Calculated properties

* AlGaZn₂Zr₂ [#187]: r2SCAN formation energy per atom -0.53 eV per atom
* K₃Br₂F [#62]: r2SCAN+rVV10 formation energy per atom -2.26 eV per atom
* AlHg₂NaF₈ [#12]: r2SCAN formation energy per atom -2.56 eV per atom
* AuNb₄Ta₅ [#123]: r2SCAN formation energy per atom -0.02 eV per atom
* MgFe2Al10 [Cmcm]: r2SCAN formation energy per atom -0.12 eV per atom
* GaInCu₂Pd₂Zr₂ [#115]: r2SCAN formation energy per atom -0.54 eV per atom
* Cu₂Na₃O₄ [#14]: r2SCAN formation energy per atom -1.22 eV per atom
* AcP2 [Cc]: r2SCAN+rVV10 formation energy per atom -1.25 eV per atom
* Bi₃Sr₆Sb [#14]: r2SCAN+rVV10 formation energy per atom -1.06 eV per atom
* Eu₂Sr₂BaCl₁₀ [#139]: r2SCAN+rVV10 formation energy per atom -2.89 eV per atom
* IrFe₂ [#12]: r2SCAN formation energy per atom -0.10 eV per atom
* LiTlI₄O₁₂ [#2]: r2SCAN+rVV10 formation energy per atom -0.61 eV per atom
* Al₆Pd₅Mg [#65]: r2SCAN formation energy per atom -0.73 eV per atom
* Th₃Li₄Si₄ [#71]: r2SCAN formation energy per atom -0.55 eV per atom
* Pu₂CuCaO₈ [#65]: r2SCAN formation energy per atom -2.43 eV per atom
* CuAgSe [#63]: r2SCAN formation energy per atom -0.11 eV per atom
* CrSc₃Na₃Se₈ [#166]: r2SCAN formation energy per atom -1.56 eV per atom
* ScMn2Ni9 [P4/mmm]: r2SCAN formation energy per atom -0.24 eV per atom
* GaSi₆₄ [#215]: r2SCAN formation energy per atom 0.05 eV per atom
* Rh₃Sc₂Y [#123]: r2SCAN formation energy per atom -0.98 eV per atom
* TcFe₂I₈ [#12]: r2SCAN+U+rVV10 formation energy per atom -0.26 eV per atom
* Sr2SiSe4 [P21/m]: r2SCAN+rVV10 formation energy per atom -1.62 eV per atom
* IrRh₂ [#164]: r2SCAN formation energy per atom -0.02 eV per atom
* AuCaF₆ [#2]: r2SCAN formation energy per atom -2.23 eV per atom
* MgTl₂Cs₃Br₉ [#164]: r2SCAN+rVV10 formation energy per atom -1.46 eV per atom
* AlCuPdZr [#164]: r2SCAN formation energy per atom -0.61 eV per atom
* RhCaSr₃ [#46]: r2SCAN formation energy per atom -0.18 eV per atom
* PdMgPr₂O₆ [#14]: r2SCAN formation energy per atom -2.64 eV per atom
* MnCl₃F₄ [#2]: r2SCAN+rVV10 formation energy per atom -1.68 eV per atom
* Na3Ce2NpS6 [C2/m]: r2SCAN formation energy per atom -2.04 eV per atom
* Nb4NiRh4 [I4/mmm]: r2SCAN formation energy per atom -0.38 eV per atom
* CaSrTe₂ [#123]: r2SCAN+rVV10 formation energy per atom -1.96 eV per atom